Simulation summary

- orthorhombic YPt4Ga (Cmcm): r2SCAN meta-GGA electric field gradient (EFG) Vzz at yttrium nuclei -2.32 ×10²¹ V/m², asymmetry parameter of the electric field gradient at Y 0.45, electric field gradient (EFG) Vzz at gallium nuclei 4.59 ×10²¹ V/m², asymmetry parameter of the electric field gradient at Ga 0.94, Ga quadrupolar coupling constant CQ (absolute value) 19.0 MHz, highest ν_NQR(Ga) 10.8 MHz
- C14H16CdN10O8 (P-1): r²SCAN+rVV10 shifted to the HSE06 gap 589 nm refractive index along an indicatrix axis inclined at 58° to a 1.49, refractive index at 589 nm in a direction 46° from the b axis 1.87, 589 nm refractive index along an indicatrix axis inclined at 35° to a 2.10